{"formula": "monoclinic Fe7Ni3 intermetallic", "sg": "C2/m", "xc": "r²SCAN", "net spin moment [μB per atom]": 2.21, "experimental value": "Fe0.7Ni0.3 (alloy): saturation moment per atom = 2.272 μB (2 K, mean moment, mainly bcc with minor fcc before annealing)"}
{"formula": "L21 TiMn2Si", "xc": "r²SCAN", "net spin moment [μB per atom]": 0.50}